Simulation summary

Mg₂ZnCdIn₂ (P-4m2) by rMS-RPBEl (remark: doubtful: the cell and its end members may not have kept one structure) => energy of mixing from MgZnIn and MgCdIn in the F-43m structure -1.966 meV/atom